Computed values

Task: estimate the LDA result for a sheet of GeSb2S2Te2 [No. 160] (layer count 2) (remark: doubtful).
Answer: work function Φ 6.2 eV